According to DFT-HSE06, S$_4$SnTl$_2$Zn in I$\bar{4}$2m has a theoretical least direct gap of 1.27 eV and a theoretical band gap with spin-orbit coupling of 1.05 eV.

At the r2SCANh level, InCl2 in Pnna shows a theoretical least direct gap of 3.77 eV, a theoretical band gap with spin-orbit coupling of 3.77 eV, a density of 3.23 g/cm³ and an energy above competing phases of 35 meV/atom. As measured, InCl2 (phase not stated) has a density of 3.655 g/cm³ (298 K).